Calculated properties

Within MACE-MPA-0 (machine-learned potential), Ti4Zn [I4/mmm] (-1.2% biaxial strain in the (100) plane) (remark: without LO-TO splitting) is found to have a top optical phonon of 254 cm-1.
MgPd₃Co₂ [P3̄m1, #164] was studied in r²SCAN, where its density of states within about 0.2 eV of the Fermi level equals 0.634 states/eV per atom, its spin polarisation near the Fermi level equals -68.14 % and its largest spin moment on one atom equals 2.156 μB.
Within optB88-vdW, InBr₂Cl [C2, #5] is found to have a highest zone-centre vibration of the computed cell of 249.9 cm⁻¹ and an energy of mixing from InCl3 and InBr3 in the C2/m structure of 2.590 meV/atom.
Sc₃Al₃PNO₆ [Cm, #8] was studied in PBEsol (remark: doubtful: the cell and its end members may not have kept one structure), where its energy of mixing from Sc3Al3N2O6 and Sc3Al3P2O6 in the C2/m structure equals 29.21 meV/atom.
SnGe₅Se₅Te [P3m1, #156] was studied in TPSS, where its mean electron mass equals 0.30 m_e.
HfTiS2Se2 [P1] was studied in PET-OMAD-S+D3(BJ) (machine-learned potential), where its highest zone-centre vibration of the computed cell equals 339.8 cm⁻¹.
Within MACE-MPA-0 (machine-learned potential), TiIr₄Al₅ [P4/mmm, #123] (remark: without LO-TO splitting) is found to have a top optical phonon of 383 cm-1.
Within r²SCAN, MoFe₃ [I4/mmm, #139] (remark: doubtful: it relaxed to a cell whose proportions differ from the given one's by over 8%) is found to have a density of states within about 0.2 eV of the Fermi level of 0.704 states/eV per atom, a mean Fermi velocity of 3.962 10⁵ m/s, a spin polarisation near the Fermi level of -8.84 %, an elastic constant C11 of 167.4 GPa, an elastic constant C12 of 321.3 GPa and an elastic constant C13 of 120.8 GPa.
Tl₂AgRhH₆ [P3̄m1, #164] was studied in HISS, where its computed smallest direct gap equals 2.719 eV and its hole mass (harmonic mean over directions) equals 1.010 m_e.
Within PBEsol, KNaMgZnP₂ [Pmm2, #25] (remark: doubtful) is found to have a static permittivity of 15.5.
Within PBEsol, ordered Mo₀.₅W₁.₅Ta [Cmm2, #35] (remark: without LO-TO splitting) is found to have a top optical phonon of 232 cm-1.
TaSi₄C₅ [P3m1, #156] was studied in MACE-MPA-0 (machine-learned potential), where its elastic constant C44 equals 74.69 GPa, its Poisson's ratio (Hill average) equals 0.279, its longitudinal speed of sound in a polycrystal equals 8.028 km/s, its transverse speed of sound in a polycrystal equals 4.442 km/s and its elastic Debye temperature equals 656.1 K.
PbGe₂S₂Se [Cmc2₁, #36] was studied in OFR2 (remark: doubtful: it includes the strain energy of another functional's geometry), where its energy of formation equals -0.32 eV/atom.
Within PBEsol, Li₂Ca₂BrCl₅ [P1, #1] (remark: doubtful) is found to have a hole mass (harmonic mean over directions) of 1.785 m_e.
ScNbAs [P4/nmm] was studied in r²SCAN, where its volume equals 18.5 Å³/atom.
Within r²SCAN, K₂Ag₂TiSe₄ [C222, #21] is found to have a hole mass (harmonic mean over directions) of 0.702 m_e.